First-principles data

Rh8Al5Ga3 (P1), P1 order with 50% unlike pairs / r²SCAN+SOC (remark: doubtful: it includes the strain energy of another functional's geometry) / energy relative to the P1 order with 58% unlike pairs: -0.729 meV/atom